Simulation summary

[DFT (r2SCAN)] a-InGaZnO4, O atom (bonded to 1 Ga and 2 Zn; 2.49 Å from the defect) at an O vacancy holding one H (charge +1; as H on metal; the missing O was bonded to 2 Ga and 2 Zn; nearest metals Zn at 1.7 Å, Ga at 1.7 Å, Ga at 2.3 Å, Zn at 2.6 Å and Zn at 3.6 Å) (remark: such values missed their lab check; a learned potential made the glass): C_Q(¹⁷O) = 4.27 MHz, asymmetry parameter of the nuclear quadrupole interaction = 0.77